Relaxed structures from a DFT study of Ge on Al's site at the Sb core of the 30° Shockley partial in AlSb (F-43m)

They can include metastable forms and reference structures, such as a clean host or a free molecule. Learned potentials proposed many of the starting structures, and made any amorphous part.

The defect in the dipole's cell (Al287GeSb288, charge -1), relaxed in r2SCAN:
576
Lattice="23.3494 -21.4254 1.0394 22.1577 21.4254 -0.9375 0 0 17.4789" pbc="T T T"
Sb 13.609 10.237 -0.398
Al 16.15 11.124 -0.263
Al 31.297 11.158 -0.328
Sb 18.725 6.678 -0.213
Sb 26.313 6.674 -0.181
Al 21.256 7.563 -0.177
Al 28.828 7.564 -0.239
Sb 21.231 10.238 -0.191
Sb 28.794 10.236 -0.242
Al 23.758 11.13 -0.185
Sb 16.18 13.807 -0.234
Al 18.72 14.695 -0.157
Al 26.287 14.704 -0.177
Al 18.793 4.004 -0.141
Al 26.389 4.002 -0.122
Sb 23.765 13.806 -0.145
Sb 18.785 17.371 -0.064
Sb 26.328 17.38 -0.088
Al 21.324 18.28 -0.038
Sb 13.98 -0.491 0.122
Al 16.488 0.448 0.097
Al 29.268 -3.119 0.25
Al 14.094 -3.179 0.316
Sb 31.911 -7.563 0.421
Sb 34.463 -3.91 0.414
Al 11.668 -6.788 0.52
Al 34.443 -6.615 0.522
Sb 11.633 -4.142 0.516
Sb 9.135 -7.612 0.648
Al 6.687 -3.13 0.778
Al 37.024 -3.066 0.909
Sb 6.806 -0.444 0.945
Al 4.327 0.464 1.059
Sb 44.871 -0.463 1.161
Al 42.381 0.449 1.229
Sb 4.61 3.136 1.328
Sb 37.189 -0.405 1.364
Al 7.171 4.017 1.392
Sb 7.233 6.696 1.498
Al 37.577 4.08 1.614
Sb 37.618 6.741 1.652
Al 9.787 7.539 1.696
Sb 35.069 3.26 1.808
Al 32.585 7.619 1.801
Sb 32.568 10.276 1.827
Al 12.341 11.168 1.759
Sb 12.412 3.022 1.853
Sb 14.89 6.645 1.87
Sb 30.092 6.679 1.937
Sb 17.421 10.23 1.934
Al 14.974 3.955 1.962
Al 30.157 4.003 2.002
Sb 22.532 6.676 2.014
Al 17.434 7.548 1.958
Al 25.052 7.563 2.005
Sb 25.017 10.235 1.995
Al 19.958 11.122 1.991
Al 27.536 11.122 1.953
Sb 19.975 13.801 2.03
Sb 27.527 13.793 1.994
Al 22.505 14.697 2.048
Sb 32.737 -0.453 2.117
Sb 20.088 3.117 2.06
Sb 27.652 3.107 2.067
Al 22.607 4.004 2.076
Sb 22.555 17.374 2.14
Al 25.08 18.285 2.114
Sb 17.806 -0.466 2.24
Sb 25.301 -0.459 2.216
Al 20.29 0.45 2.215
Al 27.811 0.435 2.179
Ge 12.667 0.36 2.341
Sb 20.394 -18.296 2.396
Al 22.916 -17.391 2.36
Sb 22.989 -14.714 2.441
Al 22.991 -6.69 2.445
Sb 22.93 -4.016 2.369
Al 17.894 -3.14 2.387
Al 25.451 -3.13 2.377
Al 17.972 -13.806 2.502
Al 25.517 -13.823 2.453
Sb 17.976 -11.135 2.528
Sb 25.544 -11.145 2.482
Al 28.078 -10.264 2.534
Al 20.493 -10.25 2.481
Sb 20.471 -7.576 2.46
Sb 28.071 -7.585 2.501
Al 15.436 -6.73 2.534
Sb 15.4 -4.056 2.467
Sb 30.562 -4.013 2.478
Al 33.088 -3.077 2.53
Al 12.949 -10.328 2.645
Al 30.604 -6.691 2.58
Al 35.051 0.72 2.615
Sb 33.165 -11.186 2.688
Sb 12.95 -7.681 2.657
Sb 35.714 -7.558 2.739
Al 10.425 -3.332 2.761
Al 7.882 -6.744 2.855
Sb 7.881 -4.079 2.94
Al 38.263 -6.702 2.979
Sb 38.32 -4.023 3.069
Al 40.883 -3.144 3.169
Sb 3.053 -0.456 3.214
Al 8.003 0.485 3.168
Al 0.567 0.458 3.284
Sb 10.389 -0.706 3.377
Sb 41.139 -0.474 3.398
Al 38.644 0.399 3.504
Sb 8.461 3.109 3.588
Sb 38.797 3.101 3.751
Sb 11.07 6.602 3.91
Al 36.368 7.611 3.86
Al 11.052 3.894 3.975
Al 33.866 4.182 4.004
Sb 33.827 6.821 3.995
Al 13.604 7.546 4.03
Sb 13.609 10.243 3.968
Al 31.306 11.129 4.037
Al 28.831 7.565 4.128
Sb 28.795 10.234 4.127
Al 16.149 11.133 4.107
Sb 16.171 13.817 4.138
Sb 16.291 3.118 4.182
Sb 31.423 3.108 4.175
Al 18.816 4.013 4.23
Al 26.386 3.998 4.247
Sb 18.733 6.684 4.157
Sb 26.318 6.671 4.188
Al 21.262 7.567 4.192
Sb 21.233 10.24 4.178
Al 23.759 11.13 4.184
Sb 23.763 13.804 4.223
Al 18.712 14.698 4.218
Al 26.284 14.699 4.192
Al 31.519 0.412 4.327
Sb 23.876 3.108 4.273
Sb 18.768 17.375 4.318
Sb 26.317 17.373 4.275
Al 21.305 18.282 4.339
Sb 21.539 -0.453 4.417
Sb 29.019 -0.461 4.409
Al 24.042 0.438 4.396
Al 16.582 0.465 4.395
Sb 24.157 -18.289 4.54
Al 21.665 -3.125 4.547
Sb 14.111 -0.48 4.478
Al 19.14 -17.399 4.598
Al 26.698 -17.386 4.556
Sb 26.777 -14.709 4.642
Al 21.729 -13.823 4.635
Sb 24.257 -7.58 4.641
Al 19.212 -6.694 4.649
Sb 19.157 -4.022 4.579
Sb 26.729 -4.024 4.587
Al 14.127 -3.192 4.641
Al 29.255 -3.123 4.628
Sb 19.21 -14.719 4.673
Al 29.321 -13.837 4.721
Sb 21.748 -11.145 4.665
Sb 29.358 -11.15 4.734
Al 16.72 -10.258 4.727
Al 24.273 -10.256 4.664
Sb 16.702 -7.589 4.716
Al 26.787 -6.698 4.671
Sb 14.214 -11.161 4.826
Al 31.898 -10.26 4.849
Sb 31.914 -7.563 4.79
Sb 34.479 -3.909 4.779
Al 11.692 -6.878 4.866
Al 34.448 -6.616 4.889
Sb 11.699 -4.247 4.872
Sb 9.14 -7.637 5.014
Al 6.67 -3.131 5.152
Al 35.108 0.72 5.231
Al 37.062 -3.1 5.258
Sb 6.765 -0.444 5.34
Al 4.291 0.473 5.412
Sb 44.811 -0.46 5.558
Al 42.314 0.448 5.636
Sb 37.42 -0.474 5.716
Sb 4.613 3.136 5.695
Al 7.19 3.98 5.793
Sb 7.242 6.669 5.873
Al 37.602 4.082 5.956
Sb 37.627 6.742 6.026
Sb 35.111 3.236 6.132
Al 9.792 7.53 6.068
Al 12.341 11.167 6.129
Sb 12.444 3.069 6.205
Sb 14.913 6.68 6.238
Al 32.58 7.631 6.209
Sb 32.568 10.286 6.218
Al 14.971 4.002 6.329
Al 30.147 4.01 6.341
Sb 30.088 6.685 6.308
Al 17.449 7.568 6.328
Sb 17.431 10.245 6.301
Al 27.537 11.123 6.323
Sb 10.437 -0.685 6.43
Sb 20.089 3.117 6.437
Sb 27.644 3.109 6.439
Al 22.608 4.003 6.45
Sb 22.532 6.676 6.384
Al 25.053 7.562 6.373
Sb 25.018 10.235 6.365
Al 19.965 11.128 6.361
Sb 19.98 13.803 6.397
Sb 27.53 13.793 6.36
Al 22.508 14.698 6.417
Sb 32.955 -0.392 6.471
Sb 22.557 17.372 6.504
Al 25.08 18.283 6.48
Sb 17.776 -0.456 6.617
Sb 25.273 -0.462 6.61
Al 12.814 0.442 6.622
Al 20.272 0.448 6.586
Al 27.772 0.436 6.581
Al 22.902 -17.389 6.735
Sb 22.925 -4.016 6.75
Sb 20.377 -18.296 6.771
Sb 22.983 -14.712 6.814
Al 25.512 -13.817 6.827
Sb 20.47 -7.575 6.841
Al 22.988 -6.69 6.821
Sb 15.393 -4.032 6.838
Sb 30.587 -3.99 6.843
Al 17.891 -3.13 6.755
Al 25.445 -3.131 6.753
Al 17.977 -13.802 6.874
Sb 17.978 -11.132 6.907
Sb 25.545 -11.139 6.853
Al 28.08 -10.256 6.906
Al 20.494 -10.248 6.856
Sb 28.08 -7.574 6.871
Al 15.431 -6.71 6.902
Al 30.616 -6.675 6.948
Al 33.119 -3.042 6.888
Al 12.949 -10.32 7.034
Sb 12.95 -7.672 7.05
Al 10.425 -3.302 7.019
Sb 33.166 -11.194 7.055
Sb 35.709 -7.559 7.111
Al 7.884 -6.738 7.215
Sb 7.892 -4.075 7.295
Al 38.256 -6.699 7.36
Sb 38.302 -4.017 7.467
Al 8.178 0.391 7.519
Al 40.862 -3.135 7.553
Sb 3.049 -0.46 7.57
Al 0.575 0.462 7.64
Sb 41.048 -0.457 7.82
Al 38.545 0.475 7.963
Sb 8.512 3.048 7.962
Sb 38.78 3.15 8.137
Al 36.367 7.605 8.236
Al 11.082 3.901 8.334
Al 33.865 4.059 8.349
Sb 11.075 6.609 8.284
Sb 13.612 10.248 8.338
Sb 33.852 6.729 8.356
Al 13.607 7.553 8.398
Al 31.3 11.164 8.408
Sb 16.275 3.117 8.546
Sb 31.388 3.135 8.534
Sb 18.732 6.685 8.527
Al 28.828 7.567 8.501
Sb 21.234 10.242 8.549
Sb 28.797 10.239 8.498
Al 16.154 11.131 8.477
Sb 16.181 13.812 8.505
Al 31.602 0.472 8.616
Sb 23.875 3.11 8.648
Al 18.798 4.011 8.6
Al 26.388 4.003 8.62
Sb 26.314 6.676 8.56
Al 21.261 7.567 8.563
Al 23.76 11.131 8.554
Sb 23.765 13.805 8.593
Al 18.721 14.697 8.584
Al 26.286 14.703 8.559
Sb 26.324 17.376 8.638
Sb 29.094 -0.451 8.747
Sb 18.784 17.373 8.677
Al 21.322 18.28 8.707
Sb 14.025 -0.467 8.844
Sb 21.502 -0.451 8.802
Al 24.008 0.438 8.78
Al 16.499 0.451 8.775
Sb 24.161 -18.288 8.904
Al 26.702 -17.386 8.924
Al 21.648 -3.123 8.922
Al 19.14 -17.392 8.978
Sb 19.21 -14.713 9.048
Sb 26.779 -14.709 9.008
Al 21.729 -13.82 9.009
Sb 21.752 -11.142 9.038
Al 24.276 -10.253 9.036
Sb 24.263 -7.576 9.013
Al 19.197 -6.687 9.024
Al 26.792 -6.691 9.04
Sb 19.136 -4.013 8.958
Sb 26.739 -4.015 8.956
Al 14.112 -3.144 9.01
Al 29.268 -3.119 8.992
Al 29.326 -13.841 9.086
Sb 29.359 -11.153 9.1
Al 16.709 -10.251 9.101
Sb 16.684 -7.578 9.092
Sb 14.201 -11.156 9.215
Al 31.899 -10.262 9.215
Sb 31.911 -7.565 9.158
Al 11.671 -6.768 9.219
Sb 11.655 -4.12 9.216
Sb 34.463 -3.911 9.154
Al 34.443 -6.616 9.262
Sb 9.142 -7.606 9.38
Al 6.679 -3.128 9.515
Al 37.024 -3.066 9.65
Sb 6.779 -0.445 9.664
Al 4.305 0.465 9.755
Sb 44.862 -0.465 9.923
Al 42.375 0.448 9.98
Sb 37.192 -0.406 10.108
Sb 4.62 3.13 10.056
Al 7.204 3.964 10.138
Sb 7.247 6.66 10.231
Al 37.578 4.079 10.361
Sb 37.621 6.741 10.406
Al 9.792 7.538 10.432
Sb 35.07 3.26 10.549
Al 32.586 7.633 10.543
Al 12.343 11.169 10.499
Sb 10.293 -0.605 10.558
Sb 12.436 3.054 10.573
Sb 14.91 6.679 10.607
Sb 32.567 10.294 10.569
Al 14.951 3.998 10.694
Al 30.158 4.009 10.743
Sb 30.095 6.686 10.678
Al 17.445 7.568 10.698
Al 25.05 7.563 10.746
Sb 17.432 10.247 10.674
Sb 25.018 10.236 10.735
Al 19.965 11.132 10.731
Al 27.536 11.129 10.691
Sb 27.531 13.798 10.727
Sb 20.076 3.117 10.806
Sb 27.653 3.111 10.809
Al 22.597 4.002 10.819
Sb 22.529 6.675 10.756
Sb 19.983 13.809 10.77
Al 22.513 14.703 10.788
Sb 32.741 -0.454 10.856
Al 27.808 0.438 10.923
Sb 22.569 17.378 10.879
Al 25.098 18.288 10.85
Sb 25.296 -0.457 10.966
Sb 17.713 -0.444 11.006
Al 12.662 0.394 10.983
Al 20.22 0.447 10.97
Sb 20.392 -18.297 11.137
Al 22.913 -17.391 11.103
Sb 22.925 -4.012 11.117
Al 17.857 -3.116 11.132
Al 25.447 -3.127 11.121
Sb 22.989 -14.714 11.183
Al 17.971 -13.8 11.248
Al 25.518 -13.822 11.197
Sb 25.546 -11.145 11.223
Al 20.492 -10.245 11.226
Sb 20.468 -7.571 11.209
Sb 28.073 -7.584 11.239
Al 22.988 -6.686 11.19
Sb 15.356 -4.014 11.215
Sb 30.565 -4.015 11.218
Sb 17.975 -11.128 11.276
Al 28.08 -10.262 11.272
Al 15.408 -6.686 11.277
Al 30.607 -6.693 11.32
Al 33.09 -3.078 11.27
Sb 33.166 -11.187 11.425
Al 12.928 -10.252 11.403
Sb 12.902 -7.585 11.425
Al 10.376 -3.113 11.364
Al 35.053 0.72 11.356
Sb 35.715 -7.558 11.479
Al 7.883 -6.726 11.584
Al 38.264 -6.702 11.72
Sb 7.902 -4.071 11.655
Sb 38.322 -4.023 11.811
Al 8.216 0.411 11.831
Al 40.886 -3.146 11.913
Sb 3.096 -0.455 11.954
Al 0.601 0.453 12.029
Sb 41.142 -0.477 12.15
Al 38.647 0.394 12.25
Sb 8.491 3.067 12.332
Sb 38.801 3.094 12.492
Al 36.361 7.636 12.599
Al 11.06 3.914 12.673
Al 33.868 4.188 12.743
Sb 11.072 6.618 12.651
Sb 33.827 6.828 12.734
Sb 13.613 10.248 12.71
Al 13.605 7.552 12.766
Al 16.152 11.137 12.847
Al 31.31 11.158 12.777
Sb 16.255 3.114 12.914
Sb 31.426 3.111 12.913
Sb 18.725 6.678 12.897
Sb 26.319 6.676 12.928
Al 21.255 7.563 12.933
Al 28.833 7.577 12.868
Sb 21.233 10.239 12.918
Sb 28.799 10.249 12.866
Al 23.759 11.131 12.924
Sb 16.176 13.821 12.879
Al 26.293 14.705 12.93
Sb 23.871 3.11 13.013
Al 18.784 4.003 12.971
Al 26.384 4.001 12.987
Sb 23.771 13.806 12.962
Al 18.718 14.701 12.959
Sb 26.34 17.379 13.012
Sb 29.024 -0.461 13.146
Al 24.015 0.438 13.137
Al 31.522 0.414 13.065
Sb 18.779 17.378 13.06
Al 21.321 18.283 13.08
Sb 13.891 -0.462 13.249
Sb 21.501 -0.449 13.16
Al 16.395 0.446 13.166
Sb 24.168 -18.292 13.274
Al 19.143 -17.401 13.339
Al 26.71 -17.394 13.287
Sb 19.131 -4.007 13.32
Sb 26.732 -4.024 13.325
Al 21.644 -3.121 13.288
Sb 19.214 -14.721 13.412
Sb 26.784 -14.715 13.378
Al 21.732 -13.824 13.376
Al 29.329 -13.84 13.443
Sb 21.752 -11.146 13.404
Al 24.276 -10.257 13.404
Sb 24.261 -7.581 13.38
Al 19.195 -6.681 13.39
Al 26.789 -6.698 13.409
Al 14.068 -3.127 13.393
Al 29.257 -3.124 13.367
Sb 29.361 -11.152 13.465
Al 16.71 -10.236 13.467
Sb 16.68 -7.564 13.455
Sb 31.917 -7.566 13.53
Sb 34.48 -3.911 13.519
Sb 14.2 -11.127 13.564
Al 31.902 -10.264 13.588
Al 11.623 -6.654 13.607
Al 34.45 -6.618 13.629
Sb 11.564 -3.974 13.607
Sb 9.135 -7.603 13.753
Al 6.705 -3.142 13.88
Al 37.062 -3.102 13.999
Sb 6.914 -0.466 14.012
Al 35.108 0.721 13.971
Al 4.42 0.453 14.123
Sb 44.84 -0.46 14.303
Al 42.336 0.446 14.38
Sb 4.629 3.128 14.423
Sb 37.417 -0.475 14.458
Al 7.19 4.003 14.491
Sb 7.244 6.685 14.599
Al 37.603 4.081 14.689
Sb 37.629 6.741 14.751
Al 9.795 7.531 14.807
Sb 12.397 3.045 14.927
Sb 35.112 3.237 14.87
Al 32.58 7.642 14.947
Al 12.342 11.167 14.87
Sb 14.899 6.663 14.979
Sb 30.09 6.69 15.046
Sb 17.428 10.238 15.041
Sb 32.564 10.3 14.955
Al 14.929 3.977 15.06
Al 30.149 4.014 15.078
Sb 22.528 6.673 15.124
Al 17.436 7.558 15.066
Al 25.05 7.562 15.112
Sb 25.018 10.236 15.104
Al 19.963 11.126 15.099
Al 27.537 11.128 15.063
Sb 19.986 13.803 15.137
Sb 27.532 13.8 15.104
Sb 32.956 -0.393 15.21
Sb 20.075 3.113 15.173
Sb 27.646 3.111 15.176
Al 22.598 3.999 15.188
Al 22.515 14.701 15.156
Sb 22.577 17.377 15.245
Al 25.106 18.289 15.219
Sb 25.276 -0.463 15.337
Al 20.215 0.443 15.328
Al 27.773 0.437 15.313
Sb 17.697 -0.45 15.358
Al 12.525 0.394 15.413
Sb 20.386 -18.298 15.509
Al 22.913 -17.395 15.472
Sb 22.924 -4.017 15.48
Al 17.854 -3.121 15.498
Al 25.444 -3.132 15.488
Sb 22.99 -14.717 15.552
Al 17.978 -13.801 15.607
Al 25.519 -13.822 15.563
Sb 17.979 -11.131 15.635
Sb 25.549 -11.143 15.59
Al 28.084 -10.258 15.638
Al 20.494 -10.247 15.59
Sb 20.469 -7.575 15.569
Sb 28.082 -7.576 15.607
Al 15.407 -6.687 15.646
Al 22.988 -6.69 15.556
Sb 15.349 -4.011 15.577
Sb 30.589 -3.992 15.581
Al 33.12 -3.043 15.627
Al 30.618 -6.676 15.686
Sb 33.168 -11.193 15.801
Al 12.926 -10.254 15.755
Sb 12.9 -7.586 15.758
Sb 35.711 -7.559 15.853
Al 10.382 -3.105 15.888
Al 7.885 -6.724 15.961
Sb 7.901 -4.065 16.047
Al 38.258 -6.699 16.1
Sb 38.304 -4.017 16.207
Al 40.865 -3.134 16.291
Sb 3.135 -0.452 16.297
Al 8.111 0.438 16.257
Al 0.636 0.453 16.374
Sb 41.05 -0.457 16.554
Sb 10.454 -0.592 16.679
Al 38.546 0.476 16.699
Sb 8.437 3.092 16.697
Sb 38.782 3.151 16.872
Al 11.02 3.872 17.029
Sb 11.067 6.589 17.037
Al 36.366 7.602 16.954
Al 33.864 4.058 17.085
Sb 33.851 6.728 17.09
Al 13.597 7.538 17.136
Sb 16.264 3.104 17.277
Sb 31.388 3.134 17.271
Al 31.602 0.471 17.353
Sb 23.876 3.108 17.382
Sb 21.514 -0.456 17.511
Sb 29.094 -0.452 17.481
Al 24.017 0.436 17.505
Sb 24.173 -18.292 17.642
Al 19.144 -17.393 17.712
Al 26.712 -17.394 17.653
Sb 26.783 -14.715 17.745
Al 21.732 -13.822 17.744
Sb 24.264 -7.578 17.747
Sb 19.14 -4.021 17.677
Sb 26.74 -4.018 17.691
Al 21.651 -3.127 17.652
Sb 19.212 -14.714 17.781
Al 29.324 -13.831 17.814
Sb 21.753 -11.144 17.772
Sb 29.358 -11.147 17.837
Al 16.711 -10.259 17.829
Al 24.278 -10.255 17.771
Sb 16.688 -7.588 17.811
Al 19.2 -6.694 17.753
Al 26.794 -6.695 17.776
Sb 14.2 -11.159 17.91
Al 31.898 -10.26 17.956
